Computed values

We ran DFT (r2SCAN) on a neutral vacant Sb site in orthorhombic ordered In0.75Ga0.25As0.75Sb0.25 (space group Pmm2) (32-atom cell) and found that its net spin magnetic moment per cell is 1 μB and its largest single-site spin moment (m_max) is 0.073 μB.

When Nb substituting for Cu in stannite-type copper cadmium tin selenide (1 in 8) is calculated with DFT-PBEsol (remark: doubtful: the moment doesn't fit the electron count, so bands are partly filled on this k-mesh), the net spin magnetic moment per cell is 1.105 μB and the largest single-site spin moment (m_max) is 0.540 μB.

We ran HISS on a neutral vacant F site in rhombohedral indium cobalt fluoride InCoF6 (space group R-3) (32-atom cell) and found that its net spin magnetic moment per cell is 15 μB and its largest single-site spin moment (m_max) is 3.394 μB.

When a neutral vacant Na site in orthorhombic sodium mercury bromide Na2HgBr4 (space group Cmmm) (28-atom cell) is calculated with r²SCAN+D4, the net spin magnetic moment per cell is 1 μB and the largest single-site spin moment (m_max) is 0.092 μB.

We ran DFT (r2SCAN) on a neutral Co-on-Sc antisite in hexagonal Sc2CoAl3 intermetallic (space group P63/mmc) (36-atom cell) (remark: doubtful) and found that its net spin magnetic moment per cell is 1.359 μB.

When Hf substituting for Cu in chalcopyrite CuBSe2 (1 in 8) is calculated with DFT (r2SCAN), the net spin magnetic moment per cell is 1.073 μB and the largest single-site spin moment (m_max) is 0.540 μB.

We ran vdW-DF2 on Ta substituting for Mo (site 1 of 2) in α-nickel(II) molybdate (1 in 4) and found that its net spin magnetic moment per cell is 7 μB and its largest single-site spin moment (m_max) is 1.516 μB.

We ran MVS on O substituting for As (site 4 of 4) in monoclinic ordered Ga0.5Al0.5P0.25As0.75 (space group Cm) (1 in 12) and found that its net spin magnetic moment per cell is 1.006 μB and its largest single-site spin moment (m_max) is 0.225 μB.